Calculated properties

| Compound | Symmetry | Case | Functional | Remark | Largest local spin magnetic moment μ_spin [μ_B] | experiment |
|---|---|---|---|---|---|---|
| thallium manganese chloride (TlMnCl3) | Pnma, no. 62 | (010)-oriented surface, d_slab = 3.8 Å | GGA-PBEsol | - | 4.242 | - |
| K2PuCl6 | C2/m | (110) surface, 11.7 Å film | GGA-PBEsol | - | 3.949 | - |
| CoO | P63mc | - | HSEsol | not the ground state | 2.482 | CoO (rock salt, Fm-3m): ordered moment = 3.8 μB (for Co) |
| BaTi2HfO6 | Pmn21 | - | HLE16 | - | 1.036 | - |
| magnesium scandium manganese sulfide (Mg2Sc2MnS6) | - | (110) thin film, ca. 10 Å thick, in the ordered crystal's own setting | HISS | - | 4.478 | - |
| Mn3B2O6 | Pnnm | - | vdW-DF2 | not the ground state | 4.506 | - |
| cobalt platinum fluoride (CoPtF6) | R-3, no. 148 | (10-10)-oriented surface, d_slab = 7.2 Å | GGA-PBEsol | - | 2.787 | - |
| K2FeO6I | Fm-3m | - | r2SCAN+rVV10 | not the ground state | 4.040 | - |